Compound  Space group  Theory  Remark  Highest zone-center phonon [cm-1]
tetragonal MoO6W  P4/nmm, #129  PET-MAD-S 1.6 (machine-learned potential)  without LO-TO splitting  1021
tetragonal Br6Pb2Zn  I4/mmm, #139  rVV10  without LO-TO splitting  189
rhombohedral KLaO2  R-3m, #166  SevenNet-0+D3(BJ) (machine-learned potential)  without LO-TO splitting  410
hcp Ag  P63/mmc  PET-OMAD-S (machine-learned potential)  without LO-TO splitting  171